Simulation summary

Crystal	Space group	Functional	Result
C$_{19}$H$_{14}$N$_4$OS	P$\bar{1}$	r2SCAN	band gap E$_g$ neglecting spin-orbit coupling (r2SCAN) 2.16 eV
Na2CdUSe4	P2/m	r2SCAN+rVV10	magnetic moment 0.25 μB/atom
Ti2NiSb	P21/m	r2SCAN	average Bader volume of Ti 11.3 Å3; average Bader volume of Ni 18.4 Å3; average Bader volume of Sb 26.9 Å3
AuYSrSe$_3$	P2$_1$/m	HSE06	computed minimum vertical gap between the valence and conduction bands 0.93 eV; computed E$_{gap}$ with SO coupling 0.89 eV; computed direct gap E$_g$,dir with spin-orbit coupling included 0.89 eV
MgV2O4	P1	r2SCAN+U	n-type DOS effective mass 16 mₑ; effective density of states at the conduction band edge at room temperature 1.6e+21 cm^-3; energy separation to the next conduction band of the same spin 0.01 eV; effective mass of holes 7.2 mₑ; hole density-of-states effective mass 5.4 mₑ; effective valence band density of states (300 K) 3.1e+20 cm^-3
BaFeAs$_2$O$_8$	C2/m	r2SCAN+U	effective mass of holes in the [10$\bar{1}$] direction 5.3 mₑ; hole mass along the b-axis 9.3 mₑ; effective mass of holes in the [101] direction 50 mₑ
BaGe$_2$	P$\bar{3}$m1	r2SCAN	mean Bader effective charge Q$_B$ of Ba 1.21 e; mean Bader effective charge Q$_B$ of Ge -0.60 e
TiRh5Zn4	P4/mmm	r2SCAN	real part ε$_1$ of the complex permittivity for 633 nm light 2.5; imaginary part of the dielectric function at 633 nm 18